Calculated properties

crystal	symmetry	case	theory	computed smallest direct gap [eV]
LiAsF4	#65	pressurized to 8 GPa	BLYP	3.194
PbSnSe2	#166	-	HSE03+SOC	0.163